DFT results

- C5 Hf1 Mo1 Ti3 (space group R3m): r²SCAN mass density 7.458 g/cm³, average distance from each atom to its closest neighbor 2.190 Å, cell parameter a 3.109 Å, lattice parameter c 38.16 Å, mean bond length between the Mo site and its 6 nearest neighbours 2.187 Å